First-principles data

monoclinic SrPb5Te6 in C2/m
functional: HSE06
density: 7.435 g/cm³
mean distance to the nearest neighbour: 3.253 Å
lattice constant a: 8.024 Å
lattice constant b: 13.90 Å
lattice constant c: 8.024 Å
β of the conventional cell: 109.5 °

YCuGa in C2/m
functional: r2SCAN
density: 6.527 g/cm³
mean distance to the nearest neighbour: 2.641 Å
lattice constant a: 10.11 Å
lattice constant b: 4.301 Å
lattice constant c: 7.035 Å
β of the conventional cell: 132.3 °